Al2In3Sb5 (space group I-4m2) by HSE -> computed min. direct gap 0.956 eV
AgCN (silver(I) cyanide) (space group P6mm) by r²SCAN -> hole effective mass (harmonic mean over directions) 1.264 m0